Simulation summary

Task: estimate the r2SCAN result for BaCaRu2O8 (space group R-3).
Answer: one-dimensional rms displacement of Ba atoms at 0 K 0.047 Å, one-dimensional rms displacement of Ca atoms at 0 K 0.054 Å, one-dimensional rms displacement of Ru atoms at 0 K 0.041 Å and one-dimensional rms displacement of O atoms at 0 K 0.070 Å

Task: estimate the r²SCAN+U result for KAg2FeV2O8 (space group P-3).
Answer: one-dimensional rms displacement of K atoms at 0 K 0.069 Å, one-dimensional rms displacement of Ag atoms at 0 K 0.046 Å, one-dimensional rms displacement of Fe atoms at 0 K 0.042 Å, one-dimensional rms displacement of V atoms at 0 K 0.039 Å and one-dimensional rms displacement of O atoms at 0 K 0.066 Å

Q: What does r2SCAN give for Ag₄MnGe₂S₇ (space group No. 9)?
A: The one-dimensional rms displacement of Ag atoms at 0 K is 0.058 Å, the one-dimensional rms displacement of Mn atoms at 0 K is 0.054 Å, the one-dimensional rms displacement of Ge atoms at 0 K is 0.043 Å and the one-dimensional rms displacement of S atoms at 0 K is 0.055 Å.

Q: What does r2SCAN give for famatinite Cu₃SbS₄?
A: The one-dimensional rms displacement of Cu atoms at 0 K is 0.053 Å, the one-dimensional rms displacement of Sb atoms at 0 K is 0.038 Å and the one-dimensional rms displacement of S atoms at 0 K is 0.052 Å.

Q: What does r²SCAN+U give for Cs₂NaMnF₆ (space group No. 12)?
A: The one-dimensional rms displacement of Cs atoms at 0 K is 0.046 Å, the one-dimensional rms displacement of Na atoms at 0 K is 0.063 Å, the one-dimensional rms displacement of Mn atoms at 0 K is 0.043 Å and the one-dimensional rms displacement of F atoms at 0 K is 0.070 Å.

Task: estimate the r2SCAN result for Ti₂AlN MAX phase.
Answer: one-dimensional rms displacement of Ti atoms at 0 K 0.037 Å, one-dimensional rms displacement of Al atoms at 0 K 0.052 Å and one-dimensional rms displacement of N atoms at 0 K 0.049 Å

Q: What does r2SCAN give for CuPtGaO4 (space group Imma)?
A: The one-dimensional rms displacement of Cu atoms at 0 K is 0.050 Å, the one-dimensional rms displacement of Pt atoms at 0 K is 0.025 Å, the one-dimensional rms displacement of Ga atoms at 0 K is 0.036 Å and the one-dimensional rms displacement of O atoms at 0 K is 0.050 Å.

Task: estimate the r²SCAN+rVV10 result for SnSiS₃ (space group No. 14).
Answer: one-dimensional rms displacement of Sn atoms at 0 K 0.048 Å, one-dimensional rms displacement of Si atoms at 0 K 0.050 Å and one-dimensional rms displacement of S atoms at 0 K 0.056 Å